First-principles data

Task: estimate the r2SCAN meta-GGA result for Zn4CrSn3P16O48 [P1].
Answer: mass density 3.40 g/cm^3, E_hull (compound itself excluded from the hull) 69 meV per atom and crystal binding energy relative to isolated atoms 5.05 eV atom⁻¹

Task: estimate the r2SCAN+rVV10 result for Cu2Ca3Ge3O12 [#230].
Answer: mass density 4.80 g/cm^3, E_hull (compound itself excluded from the hull) 26 meV per atom and crystal binding energy relative to isolated atoms 5.17 eV atom⁻¹

Task: estimate the r2SCAN meta-GGA result for Cu8H [#225] (NM calculation).
Answer: mass density 8.99 g/cm^3, crystal binding energy relative to isolated atoms 3.67 eV atom⁻¹ and DOS at EF 0.253 per eV per atom

Task: estimate the r2SCAN+rVV10 result for ordered Mg2Ge0.5Si0.5 [#166].
Answer: mass density 2.59 g/cm^3, E_hull (compound itself excluded from the hull) 0 meV per atom and crystal binding energy relative to isolated atoms 2.97 eV atom⁻¹

Task: estimate the r2SCAN meta-GGA result for chalcopyrite CuBSe2 [I-42d].
Answer: mass density 5.71 g/cm^3, E_hull (compound itself excluded from the hull) 42 meV per atom and crystal binding energy relative to isolated atoms 3.97 eV atom⁻¹

Task: estimate the r2SCAN meta-GGA result for Cu7NaP16 [#1].
Answer: mass density 4.04 g/cm^3, E_hull (compound itself excluded from the hull) 41 meV per atom and crystal binding energy relative to isolated atoms 3.61 eV atom⁻¹

Q: What does r2SCAN meta-GGA give for Zr7RhGe8O32 [#1]?
A: The mass density is 6.07 g/cm^3, the E_hull (compound itself excluded from the hull) is 61 meV per atom and the crystal binding energy relative to isolated atoms is 6.05 eV atom⁻¹.

Task: estimate the r2SCAN+rVV10 result for Zr3In2Te6 [#12].
Answer: mass density 6.23 g/cm^3, E_hull (compound itself excluded from the hull) 54 meV per atom, crystal binding energy relative to isolated atoms 4.29 eV atom⁻¹ and DOS at EF 0.45 per eV per atom

Task: estimate the r2SCAN+rVV10 result for HgAu3Sr2 [#8].
Answer: mass density 10.74 g/cm^3, E_hull (compound itself excluded from the hull) 7 meV per atom, crystal binding energy relative to isolated atoms 3.39 eV atom⁻¹ and DOS at EF 0.42 per eV per atom

Q: What does BEEF-vdW give for SnNi2 [#194]?
A: The mass density is 9.12 g/cm^3, the E_hull (compound itself excluded from the hull) is 63 meV per atom and the DOS at EF is 0.67 per eV per atom.

Q: What does r2SCANh give for Cd8WGe7P16 [#82]?
A: The mass density is 4.83 g/cm^3 and the E_hull (compound itself excluded from the hull) is 64 meV per atom.

Task: estimate the r2SCAN meta-GGA result for AlPtCa [#62].
Answer: mass density 7.29 g/cm^3, E_hull (compound itself excluded from the hull) -17 meV per atom, crystal binding energy relative to isolated atoms 4.82 eV atom⁻¹ and DOS at EF 0.42 per eV per atom

Task: estimate the r2SCAN meta-GGA result for zinc rhodate spinel.
Answer: mass density 7.20 g/cm^3, E_hull (compound itself excluded from the hull) -37 meV per atom and crystal binding energy relative to isolated atoms 4.53 eV atom⁻¹

Experiment gives PbSe (Fm-3m) a cohesive energy of 523 kJ/mol (heats of formation). Experiment gives PbSe (cubic, Fm-3m) a density of 8.15 g/cm³.
Q: What does r2SCAN+rVV10 give for rock-salt PbSe [Fm-3m] (no spin)?
A: The mass density is 8.21 g/cm^3 and the crystal binding energy relative to isolated atoms is 3.57 eV atom⁻¹.

Task: estimate the DFT (PBEsol) result for Zr3AlN2 [#194].
Answer: mass density 6.23 g/cm^3, E_hull (compound itself excluded from the hull) 31 meV per atom and DOS at EF 0.48 per eV per atom

Q: What does r2SCAN meta-GGA give for Rh5Cr [#12]?
A: The mass density is 11.46 g/cm^3, the E_hull (compound itself excluded from the hull) is 26 meV per atom, the crystal binding energy relative to isolated atoms is 5.19 eV atom⁻¹ and the DOS at EF is 1.08 per eV per atom.